DFT results

| Crystal | Symmetry | Case | Theory | Remark | Result |
|---|---|---|---|---|---|
| antipolar orthorhombic Pbca Hf0.75Zr0.25O2 with an aluminum cation fraction of 6.25% and a compensating oxygen-vacancy concentration of 1.56% of O sites | - | stress-free, Hf23Zr7Al2O63 SQS supercell, one configuration | r2SCAN+rVV10 | not checked against measurements | E − E_Pca2_1 -3.3 meV per formula unit |
| HfB2 (hafnium diboride) | P6/mmm | Re(Hf) | r²SCAN | not checked against measurements; may not be converged with the cell's size | solution energy of Re relative to bulk Re and bulk Hf 4.21 eV |
| α-cristobalite SiO2(101) with a single-silanol density of 4.9 nm⁻² | - | band of the torsion of OH bonded to Si (one mode per cell) at the reacting site before the step Si-O-H* + HfCl4 → Si-O-HfCl3* + HCl (earlier: SiCl4 binds at O-H and loses Cl as HCl, then H2O replaces the grafted group's Cl with OH, releasing HCl (three times)), lateral cell size 1.6 nm² | rev-vdW-DF2 | such values missed their lab check in r2SCAN+rVV10; less sure, as it couples to atoms that were held | harmonic normal-mode frequency 503 1/cm |
| a free-standing (001) film of 6 cation layers cut from monoclinic (P21/c) Hf0.5Zr0.5O2 | - | Hf and Zr in alternate planes, 2×1 cell, bare, doped with 2 In for Hf and 1 O vacancy per 53 Å² cell, dopants in the outermost cation layer at the face with the lower vacuum level before doping | r2SCAN+rVV10 | not checked against measurements | mean effective coordination number (ECoN) of In 4.3; mean distance from In to its bonded neighbours 2.078 Å; mean Bader charge q_B of indium 1.89 e; In–In NN distance 3.81 Å; min. V_O–In spacing 2.29 Å; mean change of the bond vectors well away from the dopants 0.01 Å |
| RhAl (rhodium aluminide) | Pm-3m | vacancy-mediated migration of Pd, replacing aluminum, with an aluminum-site vacancy as its partner | r²SCAN | not checked against measurements; may not be converged with the cell's size | E_b(solute–vacancy), with E_b > 0 for attraction -0.19 eV |
| Ga-Zn-O in the amorphous phase (Ga:Zn at. ratio 1:2) | - | O atom (bonded to 4 Zn; to 1 Ga and 3 Zn without the defect; 3.96 Å from the defect) at interstitial H (charge -1; as a hydroxyl; nearest metals Ga at 2.3 Å, Ga at 2.5 Å, Ga at 2.5 Å, Zn at 3.0 Å and Zn at 3.5 Å) | LAK on r2SCAN geometries | such values missed their lab check; a learned potential made the glass; metals trap two of the electrons, and in HSE06 such forms are almost never as stable as charge +1 | oxygen-17 quadrupolar coupling C_Q -0.79 MHz |
| La at the Σ9 symmetric tilt boundary with GB plane (221) and tilt axis [1-10] in bcc Mo | - | replacing the least crowded molybdenum atom, one solute atom for every 0.89 nm² | r²SCAN | this method missed its lab check | segregation energy ΔE_seg from a bulk Mo substitutional site (negative if bound) -3.40 eV |
| HfZrO4 (HZO) | Pc | La(Hf)-F(O) associate, polar orthorhombic phase, Hf and Zr in alternate (001) planes, charge -1, spin 1/2, on the O site with 1 Hf and 2 Zr at a mean 2.11 Å, about C1 symmetry, nucleus: La with 7 O at 2.21 to 2.82 Å and 1 F at 2.44 Å, part of the defect, 3.83 Å from the atom with the most spin | r2SCAN on HSE06 geometries | - | atomic spin population (Voronoi partitioning) 0.004 electrons |